Simulation summary

Task: estimate the r2SCAN ΔSCF on r2SCAN+rVV10 geometries result for a surface Ru atom (bonded to H and 9 Ru; 1.2 Å below the adsorbate-free surface's top heavy atom; one of 2 alike) beside reacted SiH4 (split into SiH2 (on Ru) and 2 × H (on Ru)) on Ru(0001)-p(2×2)-O (θ = 1/4, hcp sites) (adsorbed at an areal density of 0.99/nm²) (remark: its lab check passed, but had no case like this; other products may be lower).
Answer: Ru 3d5/2 XPS peak position on a Fermi-referenced binding-energy scale calibrated with one measured line 279.52 eV, Ru 3d5/2 binding energy shift relative to the substrate peak -0.47 eV, Ru 3d5/2 initial-state shift vs. the substrate line -0.40 eV and final-state contribution to the Ru 3d5/2 core-level shift relative to the substrate peak -0.07 eV